Within r2SCAN+rVV10 with HSE06 band edges, CaS (100) on top of tetragonal BaTiO$_3$ (100), lattice match 2 is found to have a band offset VBM(film) − VBM(substrate) of 1.65 eV and a band offset CBM(film) − CBM(substrate) of 1.77 eV.

Within r2SCAN+rVV10, the Zr$_2$InN (10$\bar{1}$0)/Ba$_2$OTe (001) interface (remark: this method failed a lab check: work of separation) is found to have a work of separation of 0.432 J/m^2.

an In2Se3-tet/PbBi$_2$Te$_4$ van der Waals heterostructure was studied in r2SCAN+rVV10 with HSE06 band edges, where its band offset CBM(top layer) − CBM(bottom layer) equals 0.988 eV.

amorphous Al$_2$O$_3$ with an AlLa metal gate was studied in r2SCAN (remark: a learned potential made the glass; this method failed a lab check: effective work function on HfO₂), where its Φ$_m$,eff equals 3.49 eV.

Within r2SCAN+rVV10, the Ir (111)/Ca$_2$PI (0001) interface, lattice match 2 (remark: this method failed a lab check: work of separation) is found to have a work of separation of 0.611 J/m^2.

Within r2SCAN+rVV10 with HSE06 band edges, a MnIr (112)/HgCdTe$_2$ (100) [zincblende (110)] stack, lattice match 2 (remark: this method failed a lab check: a barrier's change between two metals on one substrate) is found to have an n-type SBH of -0.411 eV and a p-type SBH of 0.844 eV.

Within r2SCAN+rVV10 with HSE06 band edges, P6/mmm TaB2(10-12) on I-43m Ca4Al6O13(100) (remark: this method failed a lab check: a barrier's change between two metals on one substrate) is found to have an n-type SBH of 2.31 eV and a p-type SBH of 3.28 eV.

the Si (111)/MgGeP$_2$ (110) interface was studied in r2SCAN+rVV10, where its work of separation equals 1.89 J/m^2, its shortest film–substrate distance equals 2.24 Å and its interface dipole potential step ΔV equals 0.382 eV.

Within r2SCAN+rVV10, the CdAs$_2$ (100)/AgLaOS (001) interface is found to have a work of separation of 0.964 J/m^2, a shortest film–substrate distance of 2.45 Å and an interface dipole potential step ΔV of -0.966 eV.

tetragonal K2PtCl4 (100) on top of tetragonal CuInSe2 (101) was studied in r2SCAN+rVV10, where its work of separation equals 0.183 J/m^2, its shortest film–substrate distance equals 3.25 Å and its interface dipole potential step ΔV equals -0.729 eV.

the Li (100)/Yb (100) interface was studied in r2SCAN+rVV10, where its work of separation equals 0.840 J/m^2 and its shortest film–substrate distance equals 3.34 Å.

Within r2SCAN+rVV10, Al (111) on top of rhombohedral trifluoride-type AlF$_3$ (11$\bar{2}$0) (remark: this method failed a lab check: a work of adhesion's change between two substrates) is found to have a work of separation of 0.200 J/m^2, a W$_{ad}$ (capped at 2γ_metal) of 0.198 J/m^2 and a θ$_c$ of 144 degrees.